First-principles data

Calculations on the tin germanide SnGe [#194] with PET-OMat-S (machine-learned potential) yield an energy difference ΔE with respect to the P3m1 phase of 109.1 meV/atom.
With GGA-PBEsol, we obtain for rock-salt zinc sulphide (remark: doubtful: it includes the strain energy of another functional's geometry) an energy difference ΔE with respect to the P3m1 phase of 268.4 meV/atom.
Calculations on 4H-silicon carbide [#186] (initial structure: P63mc, variant 1) with LDA (remark: doubtful: it includes the strain energy of another functional's geometry) yield an energy difference ΔE with respect to the P3m1 phase of -0.29 meV/atom.
With MS2, we obtain for Cd2SeTe [#160] (remark: doubtful: it includes the strain energy of another functional's geometry) an energy difference ΔE with respect to the P3m1 phase of -1.59 meV/atom.
With r²SCAN+SOC, we obtain for 6H-germanium carbide (initial structure: P63mc, variant 1) an energy difference ΔE with respect to the P3m1 phase of -0.90 meV/atom.
Calculations on CdZnS2 [R3m] with Stillinger-Weber (force field) yield an energy difference ΔE with respect to the P3m1 phase of 0.00 meV/atom.
Calculations on InScN2 [Pna21] with GGA-PBEsol yield an energy difference ΔE with respect to the P3m1 phase of 0.07 meV/atom.
Calculations on the cadmium zinc selenide CdZnSe2 [#115] with Stillinger-Weber (force field) yield an energy difference ΔE with respect to the P3m1 phase of -5.67 meV/atom.
With PET-MAD-S 1.6 (machine-learned potential), we obtain for Pb2STe [#166] an energy difference ΔE with respect to the P3m1 phase of -53.26 meV/atom.
Calculations on CuAu-ordered InGaSb2 [P-4m2] with GGA-PBE yield an energy difference ΔE with respect to the P3m1 phase of -15.88 meV/atom.
Calculations on zinc-blende SiGe with r²SCAN yield an energy difference ΔE with respect to the P3m1 phase of -9.75 meV/atom.
Calculations on delafossite cuprous aluminate [#166] with SCAN (remark: doubtful: it includes the strain energy of another functional's geometry) yield an energy difference ΔE with respect to the P3m1 phase of -488.7 meV/atom.